DFT results

AlN(0001) with 0.75 ML OH and 0.25 ML H<sub>2</sub>O on top Al sites, recoil ejection of Al(OH) from the surface, Al(OH) with 3 Al-N bonds to the surface given a translational kick straight out along the normal, its Al starting 2.28 Å under the highest atom, in a 1.00 nm² cell at 0 K; DFT (r2SCAN); pre-kick mean Al-N bond length to the surface 1.90 Å; pre-kick Al-O bond length in the group 1.75 Å; pre-kick O-H bond length in the group 0.96 Å; total Bader charge of the group before recoil 1.58 e; Bader partial charge on the recoil aluminum atom before it is kicked 2.41 e; mean partial charge from Bader analysis on the nitrogen attached to it before momentum transfer -2.39 e